First-principles data

Q: What does HSE06 + Boltzmann transport with a constant relaxation time give for cubic Zr3Al in Pm-3m, cubic (r2SCAN structure) (remark: the same calculation in r2SCAN missed its lab check on Hall coefficients for a constant mean free path; the mean Hall coefficient's sign depends on the scattering that is assumed)?
A: The low-field Hall coefficient R_0 at T = 295 K is 1.91 ×10⁻¹⁰ m³/C.

Q: What does HSE06 + Boltzmann transport with a constant relaxation time give for hexagonal niobium monosulfide in P-6m2, hexagonal (r2SCAN structure) (remark: the same calculation in r2SCAN missed its lab check on Hall coefficients for a constant mean free path)?
A: The low-field Hall coefficient R_0 for H ∥ a at T = 295 K is -0.834 ×10⁻¹⁰ m³/C, the initial slope dρ_H/dB of the ordinary Hall resistivity at 295 K for B ∥ c (negative if electron-like) is -1.94 ×10⁻¹⁰ m³/C and the low-field ordinary Hall constant at 295 K, averaged over field directions (positive if hole-like) is -1.20 ×10⁻¹⁰ m³/C.

Task: estimate the HSE06 + Boltzmann transport with a constant mean free path result for TaRuSi in Ima2 (r2SCAN structure, axes c < a < b) (remark: the same calculation in r2SCAN missed its lab check; so anisotropic that a polycrystal's value can lie far from the mean).
Answer: low-field Hall coefficient R_0 for H ∥ a at T = 295 K -8.93 ×10⁻¹⁰ m³/C, ordinary R_H (B ∥ b, B → 0, 295 K) -7.83 ×10⁻¹⁰ m³/C, initial slope dρ_H/dB of the ordinary Hall resistivity at 295 K for B ∥ c (negative if electron-like) -6.32 ×10⁻¹⁰ m³/C and low-field ordinary Hall constant at 295 K, averaged over field directions (positive if hole-like) -7.69 ×10⁻¹⁰ m³/C

Q: What does r2SCAN + Boltzmann transport with a constant mean free path give for rhombohedral LaNi2Si in R-3m, rhombohedral (r2SCAN structure) (remark: this method missed its lab check; so anisotropic that a polycrystal's value can lie far from the mean)?
A: The low-field Hall coefficient R_0 for H ∥ a at T = 295 K is 2.29 ×10⁻¹⁰ m³/C, the initial slope dρ_H/dB of the ordinary Hall resistivity at 295 K for B ∥ c (negative if electron-like) is 3.21 ×10⁻¹⁰ m³/C and the low-field ordinary Hall constant at 295 K, averaged over field directions (positive if hole-like) is 2.60 ×10⁻¹⁰ m³/C.